Computed values

## KCuNb2S4 in No. 156
r2SCAN meta-GGA results
theoretical density: 4.75 g/cm³
energy relative to the most stable decomposition products: 95 meV atom⁻¹
cohesive energy of the solid: 4.86 eV/atom

## C-doped Al5Ga31N36
VASP (PBE+U) results
trap energy E_T − E_V: 0.9509 eV
optical emission energy E_em: 2.22 eV
radiative electron-capture coefficient C_n: 0.433 10⁻¹³ cm³/s

## RhTeI in No. 156
vdW-DF-cx results
volume: 26.4 A^3/atom

## Pt overlayer on Pd/Ir(111)
RPBE results
centre of gravity of the d band: -2.13 eV
minimum site-exchange energy with the second layer: 0.04 eV
energy of adsorbed OH above the scaling-relation value: 0.26 eV

## beryllium-doped BAs with a dopant concentration of 10^18.8 cm⁻³, annealed at 575 °C after growth at 900 °C, an anion share of 0.5 and a hydrogen partial pressure of 10^−3 bar
Our DFT code (r²SCAN) results
log10 p (cm^-3): 18.80
supersaturation Δμ: -0.336 eV

## SmPdAu2 in Pmmn
r2SCAN meta-GGA results
volume: 19.5 A^3/atom

## Tb2NiIr in No. 26, (011) slab
RPBE results
adsorption energy of atomic nitrogen at the GGA-RPBE level: -1.09 eV

## NaYPo2 in No. 166
HSE06 hybrid DFT results
calculated lowest direct bandgap: 2.43 eV

## threefold-coordinated oxygen vacancy in HfO2 at Δμ(O) = −2 eV
Our DFT code (r²SCAN, Freysoldt) results
first-electron thermal trap depth below the CBM: 1.84 eV
structural relaxation energy associated with the first electron: 1.11 eV
optical detrapping energy of the first captured electron: 2.95 eV
effective Hubbard U of the defect: 0.561 eV
E_binding: 0.000 eV

## Th3P4 (thorium(IV) phosphide) in No. 220
r2SCAN meta-GGA results
heat of formation: -1.63 eV/atom
expt.: formation enthalpy = -273 kcal/mol (single crystal, 298 K)

## Li2PtPb in No. 216
r²SCAN+rVV10 results
heat of formation: -0.49 eV/atom

## NaTlCdF6 in No. 44, element: F, temperature: 800, vacancies: 0
PET-MAD, by classical dynamics results
log10 of the F tracer diffusivity D* (or its upper limit) from 800 K MD simulations of the pristine crystal with a universal ML force field: -6.73 cm²/s
universal-MLIP MD log₁₀(σ) for F ion conduction in the defect-free lattice at T = 800 K (value or upper bound): -1.43 S/cm